* monoclinic CsTe₃I [No. 5]: DFT (r2SCAN) calculated smallest valence-to-conduction band separation at the same k-point 0.67 eV
* monoclinic diiron trisulfide [No. 9]: DFT (r2SCAN) density 3.24 g/cm³, energy of cohesion 4.11 eV atom⁻¹ [observed: Fe2S3 (phase not stated): density = 4.3 g/cm³ (given as specific gravity)]
* orthorhombic CeTiGe₂ [No. 57]: DFT (r2SCAN) calculated band gap 0.0 eV
* tetragonal Mg₃FeInN₄ [No. 111]: DFT (r2SCAN) net magnetization 0.0 μB per atom
* triclinic NiCO₃·5H₂O [No. 2]: r2SCAN+rVV10 enthalpy of formation -1.1 eV atom⁻¹
* tetragonal Be₂SnSiAs₄ [No. 82]: hybrid DFT (HSE06) calculated smallest valence-to-conduction band separation at the same k-point 1.69 eV, calculated Eg (with SOC) 1.20 eV
* Ti8MnB18 [R-3m]: DFT (r2SCAN) bulk modulus B 249 GPa
* hexagonal Zn₂Co₃O₈ [No. 186]: r2SCAN+U V/N 10 Å^3/atom
* monoclinic Ti₂SnO₅ [No. 14]: r2SCAN+rVV10 enthalpy of formation -2.9 eV atom⁻¹
* rhombohedral Mn₂Co₄Ga [No. 166]: DFT (r2SCAN) (remark: the magnetic order is undecided) maximum local magnetic moment 3.31 Bohr magnetons, volume magnetization μ0M 1.65 T, magnitude of the spin polarization at the Fermi level 9 %, energy gain of the FM state over the most stable alternative spin configuration 1 meV per magnetic atom
* orthorhombic Mg₂Fe₂Se₅ [No. 29]: r2SCAN+rVV10 maximum local magnetic moment 3.10 Bohr magnetons, volume magnetization μ0M 0.00 T, energy gain of the FM state over the most stable alternative spin configuration -181 meV per magnetic atom
* orthorhombic Sr₂SbF [No. 63]: DFT (r2SCAN) calculated smallest valence-to-conduction band separation at the same k-point 1.18 eV
* hexagonal SrCrC₂ [No. 194]: DFT-PBEsol maximum local magnetic moment 0.63 Bohr magnetons, volume magnetization μ0M 0.00 T, magnitude of the spin polarization at the Fermi level 0.00 %, energy gain of the FM state over the most stable alternative spin configuration -12 meV per magnetic atom
* orthorhombic Pd₅As₃ [No. 62]: r2SCAN+rVV10 net magnetization 0.0 μB per atom
* tetragonal BeSi₂Sb₂ [No. 82]: r2SCAN+rVV10 density 4.38 g/cm³, E_compound − E_competing phases 71 meV atom⁻¹, energy of cohesion 3.75 eV atom⁻¹
* triclinic Sr₃AlWN₅ [No. 1]: DFT (r2SCAN) enthalpy of formation -1.2 eV atom⁻¹